r2SCAN run on SrLiO2 in P4/mmm, with the lattice vectors of SrAgO2 finished: calculated bandgap energy = 0.00 eV
HSE06 run on SnTiSi2O7 in C2 finished: calculated E_g^dir = 2.735 eV
r2SCAN run on Al3In2As5 in Imm2 finished: E_f = -0.53 eV per atom
r2SCAN run on ScAlRu2 in Fm-3m finished: electronic density of states near the Fermi level (within about 0.4 eV) = 0.903 states/eV per atom, G_VRH = 76.61 GPa, Hill-averaged Young's modulus = 201.4 GPa, maximum zone-centre phonon frequency ω_max of the modelled cell = 306.1 1/cm, energy relative to the composition-weighted average of ScRu and AlRu in their Pm-3m forms = 40.69 meV atom⁻¹, ν_H = 0.315
HSE06+D3(BJ) run on TiZr2S2Se4 in C2/m, +2.25% biaxial (010) strain at constant perpendicular cell length finished: calculated bandgap energy = 0.90 eV
PBEsol run on Ti2PtAu in P4/mmm finished: electronic density of states near the Fermi level (within about 0.2 eV) = 1.064 states/eV per atom, mean Fermi velocity ⟨v_F⟩ = 3.862 10⁵ m/s, G_VRH = 75.07 GPa, Hill-averaged Young's modulus = 199.1 GPa, elastic stiffness constant C11 = 243.3 GPa, elastic stiffness constant C12 = 159.6 GPa
HSE06 run on Co2CrS4 in P-42m (remark: doubtful) finished: calculated bandgap energy = 0.79 eV
WC run on CoBiSe in Pmn21 finished: electronic density of states near the Fermi level (within about 0.2 eV) = 0.395 states/eV per atom
HSE06 run on CaScCu2Pb2 in P-3m1 finished: electronic density of states near the Fermi level (within about 0.2 eV) = 0.348 states/eV per atom
PBEsol run on Ga2BP3 in P3m1 finished: softest optical mode frequency at q = 0 (negative if unstable) = 74.08 1/cm
rVV10 run on AuBiOSe in P4/nmm finished: atomic volume = 20.0 Å3/atom
r2SCAN run on NaCl-type ScP finished: lattice parameter along the a axis = 5.318 Å, theoretical density = 3.353 g/cm³, mean NN distance = 2.659 Å [experiment: a = 5.309 Å (NaCl type, 298 K), density 3.365 g/cm³ (NaCl type, powder, x-ray density)]